{"formula": "Ba5Mg18Ge13 (barium magnesium germanide)", "sg": "P-62m, hexagonal", "xc": "DFT (r2SCAN)", "formation energy from the elements [eV per atom]": -0.49}
{"formula": "K2HgSe", "sg": "Fm-3m", "xc": "r²SCANh", "formation energy from the elements [eV per atom]": -0.94}
{"formula": "Ba2LaFe3O8 (barium lanthanum iron oxide)", "sg": "P4/mmm, tetragonal", "xc": "DFT (r2SCAN)", "maximum on-site magnetic moment [μB]": 3.73, "magnetic polarization J [T]": 0.00, "E(lowest non-FM order) − E(FM) [meV per magnetic atom]": -302}
{"formula": "Al2MgTe2Se2", "sg": "R-3m, rhombohedral", "xc": "HSE06+D3", "volume per atom [Å³ per atom]": 26.3}
{"formula": "Pt4Br7F9 (100)", "sg": "Pm, monoclinic", "xc": "band alignment in G0W0 (on r²SCAN's bands)", "remark": "from the mean of two unlike faces", "G0W0 ionization potential [eV]": 8.40, "EA (G0W0, most stable surface) [eV]": 6.49}
{"formula": "NaBiTeS", "sg": "R3m", "xc": "r²SCAN+rVV10", "B0 [GPa]": 38}
{"formula": "Al3F11 (aluminum fluoride)", "sg": "C2/m, monoclinic", "case": "(110) face", "xc": "DFT (r2SCAN)", "specific surface energy [J/m²]": 0.84}
{"formula": "ordered Zr2BeGe3Te0.5S0.5", "sg": "P4mm, tetragonal", "xc": "DFT (r2SCAN)", "modulus of elasticity in shear [GPa]": 71, "Young's modulus [GPa]": 171}
{"formula": "Ca3SiO (100)", "sg": "Pm-3m, cubic", "xc": "DFT (PBEsol)", "work function Φ [eV]": 1.90}
{"formula": "LaTh3Al8 intermetallic", "sg": "Cmcm, orthorhombic", "xc": "DFT (r2SCAN)", "formation energy from the elements [eV per atom]": -0.46}
{"formula": "KAcMnWO6", "sg": "R3", "xc": "DFT (r2SCAN)", "density ρ [g/cm3]": 7.57, "E_compound − E_competing phases [meV/atom]": 9, "cohesive energy Ec [eV per atom]": 5.94}
{"formula": "Ni2CoSi", "sg": "P4/mmm", "xc": "DFT (r2SCAN)", "maximum on-site magnetic moment [μB]": 1.13, "magnetic polarization J [T]": 0.00, "absolute value of the spin polarization at EF [%]": 0.00, "E(lowest non-FM order) − E(FM) [meV per magnetic atom]": -13}
{"formula": "monoclinic ZrO2", "sg": "P21/c", "xc": "a search for hops corrected in HSE06 (with a learned potential, which alone relaxed some or all structures)", "remark": "here with no correction for the supercell's size", "Em(V_O) along the lowest-barrier path (HSE06) [eV]": 0.88}
{"formula": "ordered Na0.75Li0.25DyPd6O8", "sg": "Im-3, cubic", "case": "spin-unpolarized", "xc": "DFT (r2SCAN)", "density ρ [g/cm3]": 8.29, "density of states at the Fermi energy [per eV per atom]": 0.14}
{"formula": "V2O5 (vanadium oxide)", "sg": "P21/m, monoclinic", "expt.": "V2O5 (Pmmn): bulk modulus = 50 GPa", "xc": "r²SCAN+rVV10", "B0 [GPa]": 51}
{"formula": "ZnBi2PbLi8O12", "sg": "P2, monoclinic", "xc": "DFT (r2SCAN)", "magnetization M [Bohr magnetons per atom]": 0.00}